Simulation summary

arsenic vacancy with 2 added hydrogen atoms near the interface of Al₂O₃ on As-terminated GaAs(001), in the GaAs, 0.7 Å away from interface 1 with Al₂O₃, top (001) face, arsenic termination by HSE06 (remark: one site in one model; the defect moves or rebonds away from this site; includes a wider rearrangement of the stack; not checked against measurements) -> binding energy (positive if bound) relative to 2 separate atoms of interstitial H 7.3 Å into the GaAs (Fermi level at the VBM of GaAs) 3.00 eV